Fd-3m LaNi2(110) on F-43m AlSb(110) | r²SCAN+rVV10 (remark: this method failed a lab check: work of separation) | separation work: 2.15 J m⁻²
yttrium scandate (001) grown on barium magnesium tungstate (110) | r²SCAN+rVV10 | separation work: 1.57 J m⁻² | shortest film–substrate distance: 2.08 Å | interface dipole: -0.0893 eV
Fm-3m NaI(100) on Pmn21 Cu3PSe4(010) | r²SCAN+rVV10 | separation work: 0.232 J m⁻² | shortest film–substrate distance: 2.72 Å | interface dipole: -0.476 eV
PdCoO2(01-15) grown on YGe3(010) | r²SCAN+rVV10 | separation work: 3.32 J m⁻² | shortest film–substrate distance: 2.16 Å | contact potential difference Φ(PdCoO2) − Φ(YGe3): 1.45 eV
calcium fluoride (110) grown on AlGaN2(100) [wurtzite (11-20)] | r²SCAN+rVV10 | separation work: 1.52 J m⁻² | shortest film–substrate distance: 1.76 Å | interface dipole: -2.22 eV
barium telluride (100) grown on Ba2ZnSb2(010) | r²SCAN+rVV10 | separation work: 0.760 J m⁻² | shortest film–substrate distance: 3.45 Å | interface dipole: 0.303 eV
indium(101) grown on potassium zinc fluoride (100) | r²SCAN+rVV10 (remark: this method failed a lab check: work of separation) | separation work: 0.533 J m⁻²
Mg4Nb2O9(0001) grown on tin monosulfide (100) | r²SCAN+rVV10 | separation work: 0.574 J m⁻² | shortest film–substrate distance: 2.58 Å | interface dipole: -0.0866 eV
Fm-3m Xe(111) on P-3m1 BaMg2Sb2(0001) | r²SCAN+rVV10 | separation work: 0.154 J m⁻² | shortest film–substrate distance: 3.71 Å | interface dipole: -0.364 eV
potassium chloride (100) grown on Ca4P2O(001), coincidence cell 2 | r²SCAN+rVV10 | separation work: 0.564 J m⁻² | shortest film–substrate distance: 2.77 Å | interface dipole: -0.991 eV
Cmcm TiSi2(021) on F-43m AlSb(110) | r²SCAN+rVV10 (remark: this method failed a lab check: work of separation) | separation work: 1.16 J m⁻²
ruthenium dioxide (110) grown on cadmium fluoride (110), coincidence cell 2 | r²SCAN+rVV10 (remark: this method failed a lab check: work of separation) | separation work: 0.994 J m⁻²